DFT results

LiAuO2 [C2/c] by DFT-PBEsol (remark: doubtful) → directionally averaged hole effective mass (harmonic mean) 1.659 mₑ
tetragonal Ag₂CdGeSe₄ [I4̄2m] by DFT-r2SCAN → theoretical energy band gap 0.29 eV
monoclinic WMo₂VTe₈ (tungsten molybdenum vanadium telluride) [Pm], ε_biax = -1% in the (001) plane by PBE+D3(BJ) → a 6.257 Å, cell parameter along the b axis 3.435 Å, lattice constant c 13.20 Å, calculated density 8.495 g/cm^3, mean NN distance 2.710 Å, shortest Te–neighbor distance in the first coordination shell 2.658 Å
trigonal InNO₄ [P3₁21] by MS2 → theoretical minimum direct band gap 2.586 eV
HfTa2C3 [P-3m1] by MACE-MPA-0 (machine-learned potential) → atomic volume 11.5 Å³ per atom
monoclinic GaAlSb₂ (gallium aluminum antimonide) [Cm], -1.6% strain applied along the [001] axis by DFT (LDA) → energy relative to the unstrained structure 1.585 meV atom⁻¹, uniaxial stress (tension positive) -1.082 GPa
orthorhombic WRe₃O₁₂ (tungsten rhenium oxide) [Pmm2] by rVV10 (remark: doubtful) → mean density of states in a window of roughly ±0.4 eV centred on E_F 0.340 states/eV per atom
orthorhombic Ti-Ta-Al compound TiTaAl₄ [Amm2], +2% equibiaxial strain in (010), other strain components zero by PET-OMAD-S (machine-learned potential) → energy relative to the unstrained structure 10.83 meV atom⁻¹, average in-plane normal stress (+ tensile, − compressive) 5.141 GPa
cubic Ti₄Co₇Ge₆ (titanium cobalt germanide) [Im3̄m] by PW91 (remark: doubtful: it includes the strain energy of another functional's geometry) → E_f -0.50 eV atom⁻¹
trigonal W-Nb compound WNb₂ [P3̄m1] by DFT (LDA) → calculated density 12.46 g/cm^3, mean NN distance 2.766 Å, a 4.534 Å, lattice constant c 2.766 Å, ⟨d_NN⟩ (Nb site, 8-fold coordination) 2.772 Å
tetragonal Ti-Mo-Co-Al compound TiMoCoAl₅ [P4/mmm] by SevenNet-l3i5 (machine-learned potential) → arithmetic mean of the Voigt and Reuss shear moduli 22.66 GPa, VRH Young's modulus 64.24 GPa, elastic constant C11 161.0 GPa, elastic constant C12 159.3 GPa, elastic constant C13 91.08 GPa, elastic constant C33 176.1 GPa
orthorhombic HfSn₃O₈ (hafnium tin oxide) [Cmmm], at 4.5 GPa by DFT-r2SCAN → directionally averaged hole effective mass (harmonic mean) 0.975 mₑ
PbSiGe2 [R3m] by DFT (LDA) → mean density of states in a window of roughly ±0.4 eV centred on E_F 0.179 states/eV per atom
Ca2AuAs [Fm-3m], -1.5% biaxial strain in the (110) plane by DFT-PBE (remark: doubtful: the gap is so narrow that the bands may be crossed or inverted) → theoretical energy band gap 0.08 eV
monoclinic Pt₄Si₃Ge [Pm], ε_biax = -3% in the (001) plane by DFT-r2SCAN → mean density of states in a window of roughly ±0.2 eV centred on E_F 0.228 states/eV per atom, energy relative to the unstrained structure 25.44 meV atom⁻¹, average in-plane normal stress (+ tensile, − compressive) -8.943 GPa
orthorhombic GeSnO₃ [Amm2] by DFT-PBEsol → atomic volume 13.3 Å³ per atom
NbWTe₄ (niobium tungsten telluride), 2D slab, ε = +3% along the shortest lattice translation, zero transverse strain by DFT (LDA) → WF 5.26 eV
SnPtS4 [P-3m1] by DFT (LDA) → directionally averaged hole effective mass (harmonic mean) 1.295 mₑ
orthorhombic Au₂PbPAs [Amm2] by DFT-PBE → E_f -0.07 eV atom⁻¹
orthorhombic ZrNbTi₂Si₄ (zirconium niobium titanium silicide) [Pmmm] by DFT-PBEsol → mean density of states in a window of roughly ±0.2 eV centred on E_F 0.559 states/eV per atom
tetragonal Sr-Sn-Pb compound SrSnPb₂ [P4/mmm], at 0.5 GPa by PBE+D3(BJ) (remark: doubtful) → mean density of states in a window of roughly ±0.2 eV centred on E_F 0.359 states/eV per atom, Fermi-surface average of v_F 4.977 10⁵ m/s
monoclinic HfZr₂TiO₈ (hafnium zirconium titanium oxide) [Pm], ε_biax = -3% in the (001) plane by DFT-PBEsol → electron effective mass 2.42 mₑ
rhombohedral ScInGa₂O₆ (scandium indium gallium oxide) [R3], R3 ordered phase, 75% dissimilar pairs by DFT-PBEsol → atomic volume 10.9 Å³ per atom
33R-silicon carbide by DFT-PBE → E_f -0.27 eV atom⁻¹ [experiment: SiC (3C, F-43m): formation enthalpy = -62.7 kJ/mol (298 K)]